Simulation summary

With DFT (r2SCAN), we obtain for Sn2SiGe3Se12 (P1) (remark: doubtful) a directional harmonic mean hole mass ⟨1/m_h*⟩⁻¹ of 0.903 m_0.

With SCAN, we obtain for Cs2SiH6 (Fm-3m) a directional harmonic mean hole mass ⟨1/m_h*⟩⁻¹ of 2.010 m_0.

With rVV10, we obtain for calcium bismuth sulfide (CaBi2S4) (R-3m) a directional harmonic mean hole mass ⟨1/m_h*⟩⁻¹ of 0.536 m_0, a Hill shear modulus of 24.32 GPa, a Young's modulus (Voigt–Reuss–Hill average) of 60.97 GPa, an elastic stiffness coefficient c11 of 93.66 GPa and an elastic stiffness coefficient c12 of 27.87 GPa.

Calculations on Mo4Te5S3 (Cm) with GLLB-SC yield a directional harmonic mean hole mass ⟨1/m_h*⟩⁻¹ of 2.155 m_0.

With HLE17, we obtain for PbHgMgSiP4 (I-4) a directional harmonic mean hole mass ⟨1/m_h*⟩⁻¹ of 0.325 m_0.

With WC, we obtain for Sc2In3GaN6 (C2/m) (remark: doubtful) a directional harmonic mean hole mass ⟨1/m_h*⟩⁻¹ of 0.675 m_0.

With DFT (r2SCAN), we obtain for Au4Mg2SiGeS6Se2 (Cm) a directional harmonic mean hole mass ⟨1/m_h*⟩⁻¹ of 0.505 m_0 and an Au2MgSiS3Se–Au2MgGeS3Se mixing energy (Cm endmembers as reference) of 0.595 meV atom⁻¹.

With DFT (LDA), we obtain for YSiGeTaO8 (I-4m2) a directional harmonic mean hole mass ⟨1/m_h*⟩⁻¹ of 2.445 m_0.

With MVS, we obtain for In6AlGaPtO8 (F-43m) (remark: doubtful) a directional harmonic mean hole mass ⟨1/m_h*⟩⁻¹ of 1.664 m_0.

Calculations on HfZr2SiO8 (I-4) with N12 yield a directional harmonic mean hole mass ⟨1/m_h*⟩⁻¹ of 2.261 m_0, a maximum zone-centre phonon frequency ω_max of the modelled cell of 846.5 1/cm and a ZrHfO4–ZrSiO4 mixing energy (I41/a endmembers as reference) of -3.880 meV atom⁻¹.

With DFT (r2SCAN), we obtain for ZnBa2NAs (P2_1/m) a directional harmonic mean hole mass ⟨1/m_h*⟩⁻¹ of 0.316 m_0.

With MGGAC, we obtain for an ultrathin sheet of MgCaP2Se6 (R3) (3 layers) a directional harmonic mean hole mass ⟨1/m_h*⟩⁻¹ of 0.973 m_0.